{"compound": "Na8ZnMn2O3F8", "space_group": "Cm", "method": "r2SCAN+U", "energy gain ΔE of the spin-spiral (SS) state vs. the lowest collinear state [meV per magnetic atom]": 0.0, "deviation from collinearity of the nearest mutually rotated spins in the spin spiral [deg]": 0.00, "magnitude of the spin-spiral wave vector q [° per nm]": 0}
{"compound": "AlCoFe2In3O10", "space_group": "P2/m", "method": "r2SCAN+U", "energy gain ΔE of the spin-spiral (SS) state vs. the lowest collinear state [meV per magnetic atom]": 5.6, "spin-spiral period length 2π/q [Å]": 9, "deviation from collinearity of the nearest mutually rotated spins in the spin spiral [deg]": 66, "magnitude of the spin-spiral wave vector q [° per nm]": 401}
{"compound": "CaCr2O4", "space_group": "Pmmn", "method": "r2SCAN+U", "energy gain ΔE of the spin-spiral (SS) state vs. the lowest collinear state [meV per magnetic atom]": 0.0, "magnitude of the spin-spiral wave vector q [° per nm]": 0, "deviation from collinearity of the nearest mutually rotated spins in the spin spiral [deg]": 0.00, "proportion of the spin-twist energy penalty cancelled by competing interactions [%]": 20}
{"compound": "CoFeGa2", "space_group": "P4/mmm", "method": "r²SCAN", "energy gain ΔE of the spin-spiral (SS) state vs. the lowest collinear state [meV per magnetic atom]": 0.0, "magnitude of the spin-spiral wave vector q [° per nm]": 0, "deviation from collinearity of the nearest mutually rotated spins in the spin spiral [deg]": 0.00, "proportion of the spin-twist energy penalty cancelled by competing interactions [%]": 55}